Q: What does r²SCAN give for Hf4MnNiP2 (Pm)?
A: The average Bader volume of Hf is 14.6 Å^3, the average Bader volume of Mn is 17.3 Å^3, the average Bader volume of Ni is 16.9 Å^3 and the average Bader volume of P is 19.7 Å^3.

Q: What does r²SCAN give for Y16Se16F15 (Pm)?
A: The average Bader volume of Y is 14.6 Å^3, the average Bader volume of Se is 36.8 Å^3 and the average Bader volume of F is 13.8 Å^3.

Q: What does r²SCAN give for CuAu-ordered GaAlAs2?
A: The average Bader volume of Ga is 16.6 Å^3, the average Bader volume of Al is 7.4 Å^3 and the average Bader volume of As is 33.7 Å^3.

Task: estimate the r²SCAN result for V2CoGe (P21/m).
Answer: average Bader volume of V 10.6 Å^3, average Bader volume of Co 13.1 Å^3 and average Bader volume of Ge 16.5 Å^3